crystal, space group, system, method, remark, density of states N(E) averaged over approximately EF ± 0.4 eV [states/eV per atom]
GeInGa3Te7, "P3m1, #156", fixed GeBiGa3Te7 cell, r2SCAN+rVV10, -, 0.353
HfZr2NbO8, C222, -, GGA-PBEsol, doubtful, 0.329